| compound | space group | case | functional | result |
|---|---|---|---|---|
| IrTiGeSi | Cmmm | - | DFT (LDA) | D(E) averaged from about 0.2 eV below to about 0.2 eV above E_F 0.704 states/eV per atom |
| RhAg2 | I4/mmm | - | vdW-DF2 | D(E) averaged from about 0.2 eV below to about 0.2 eV above E_F 0.985 states/eV per atom; average electron speed at the Fermi level 3.685 10⁵ m/s; spin polarisation in the vicinity of the Fermi level -45.54 %; maximum local spin moment 0.673 μ_B |
| TaVCSe₂ | P3m1 | +1.5% biaxial strain in the (11-20) plane | vdW-DF-C09 | D(E) averaged from about 0.2 eV below to about 0.2 eV above E_F 0.233 states/eV per atom; strain energy E_s 3.726 meV atom⁻¹; mean in-plane stress σ_∥ (positive = tensile) 2.488 GPa |
| CuO | P4₂/mmc | +4.5% biaxial strain in the (100) plane | DFT (r2SCAN) | D(E) averaged from about 0.2 eV below to about 0.2 eV above E_F 0.570 states/eV per atom; average electron speed at the Fermi level 2.851 10⁵ m/s; strain energy E_s 41.71 meV atom⁻¹; mean in-plane stress σ_∥ (positive = tensile) 13.15 GPa |
| SnAlTi₆ | P4/mmm | - | BEEF-vdW | D(E) averaged from about 0.2 eV below to about 0.2 eV above E_F 1.167 states/eV per atom |
| ZnGaNi₂ | P6₃/mmc | - | AM05 | D(E) averaged from about 0.2 eV below to about 0.2 eV above E_F 0.539 states/eV per atom |
| Al₃CuRu₂W₂ | P4mm | - | LAK | D(E) averaged from about 0.2 eV below to about 0.2 eV above E_F 0.638 states/eV per atom |
| Sc₃C | R3̄m | - | OFR2 | D(E) averaged from about 0.2 eV below to about 0.2 eV above E_F 1.295 states/eV per atom; average electron speed at the Fermi level 1.520 10⁵ m/s |